* the reaction IrCl(CO)2* → Ir(CO)2* + Cl* on Ir(111): rev-vdW-DF2 (remark: this method puts whole depositions too far uphill) ΔE of reaction with adsorbates at infinite separation 0.13 eV
* dissociation of adsorbed NH₂ into adsorbed NH and H on Co(0001): optB88-vdW//rev-vdW-DF2 (remark: not checked against measurements) ΔE of reaction with adsorbates at infinite separation -0.42 eV
* amorphous Si₃N₄ surface with 4.3 NH₂ nm⁻² and 4.3 NH nm⁻², reaction Ru(tmm)(CO)3 → Ru(tmm)(CO)2* + CO (Ru(tmm)(CO)3 = tricarbonyl(trimethylenemethane)ruthenium) at a full inhibitor layer of CF3COOH (bound by CF3COOH + NH2* → C2O2F3* + NH3; 3.4 per nm²), less one molecule per cell,, 1.16 nm² cell: r2SCAN+rVV10 (remark: not checked against measurements; its edge-sharing tetrahedra may be unusually reactive; one patch of a glass that a learned potential made; the slab has a lower form) final-state energy with products adsorbed, relative to reactants at infinite separation 0.63 eV, overall reaction energy, separated reactants to separated products 0.78 eV
* reaction Rh(acac)2* → Rh(acac)* + acac* on Si-terminated MnP-type RhSi(011) (axes b < a < c), acac: acetylacetonate: optB88-vdW//rev-vdW-DF2 (remark: this method puts whole depositions too far uphill) ΔE of reaction with adsorbates at infinite separation -0.70 eV
* dissociation of adsorbed SiH₃OH into adsorbed SiH₂OH and H on Mo(321): rev-vdW-DF2 (remark: not checked against measurements) ΔE of reaction with adsorbates at infinite separation -1.01 eV
* Ru(OH)_ads → Ru_ads + OH_ads on ruthenium (0001): optB88-vdW//rev-vdW-DF2 (remark: this method puts whole depositions too far uphill) ΔE of reaction with adsorbates at infinite separation 0.33 eV
* Si(100)-(2×1), with one H on each dimer atom, reaction Si-H* + PH2(tBu) → Si-PH(tBu)* + H2 (PH2(tBu) = (tert-butyl)phosphine), 1.18 nm² cell: optB88-vdW//r2SCAN+rVV10 (remark: not checked against measurements) overall reaction energy, separated reactants to separated products -0.49 eV
* surface step Rh(CH₂CHCH₂)₂* + O* → Rh(CH₂CHCH₂)(CH₂CHCH)* + OH* on the (111) face of rhodium: optB88-vdW//rev-vdW-DF2 (remark: this method puts whole depositions too far uphill) ΔE of reaction with adsorbates at infinite separation -0.15 eV